First-principles data

- tetragonal Hf2TiIn in #123: r2SCAN states at the Fermi level 0.72 per eV per atom
- tetragonal Y4ScSe4 in #87: r2SCAN states at the Fermi level 0.57 per eV per atom